Calculated properties

bare TiN(100) surface, dicarbonyl(cyclopentadienyl)(ethyl)ruthenium adsorbed on a full inhibitor layer of butanethiol (bound by BuSH → C4H9S* + ½ H2; 5.6 per nm²), supercell area of 1.78 nm² by r2SCAN+rVV10 (remark: not checked against measurements; its electronic state is in doubt; the reference layer relaxed to a lower form) -> molecular adsorption energy (negative if bound) -0.38 eV